Simulation summary

Crystal  Space group  Case  Method  Remark  net μ_spin per cell [Bohr magnetons]  Maximum local spin moment [Bohr magnetons]
In4Al4PAs7  R3m  neutral Al vacancy (site 3 of 4), 48-atom cell  r²SCAN  doubtful: the moment doesn't fit the electron count, so bands are partly filled on this k-mesh  0.875  0.075
chalcopyrite AgGaSe2  I-42d, tetragonal  substitutional Mo on the Ga site (Mo_Ga), 1/10 substitution  vdW-DF2  doubtful: the moment doesn't fit the electron count, so bands are partly filled on this k-mesh  1.25  0.944
GaAl2P3  P3m1, trigonal  neutral P-site vacancy (V_P) (next to 3 Al and 1 Ga), simulation box of 24 atoms  GGA-PBEsol  doubtful: the moment doesn't fit the electron count, so bands are partly filled on this k-mesh  0.776  0.049
Cu3Nb2O8  P-1  Cr substituting for Cu (site 1 of 2), 1 in 6  r2SCAN+rVV10  not the ground state  7  2.525